Simulation summary

r2SCAN predicts that Al substituting for Mo at the coincidence interface of tetragonal MoSi2(110) with Ta-terminated WC-type TaN(0001) (lowest-energy site, one solute atom per 0.71 nm², 4:9 surface unit cell match, twist angle 0.1°, TaN strain 2.8% and 2.5%) (remark: an idealized interface, with no sites tried inside the TaN) has a shortest Al-Si distance from the solute of 2.42 Å, a shortest Al-Ta distance from the solute of 2.69 Å, a shortest Al-Mo distance from the solute of 2.91 Å, a Bader charge of the Al solute of 1.44 e and a Voronoi volume of the Al solute of 14.5 Å³.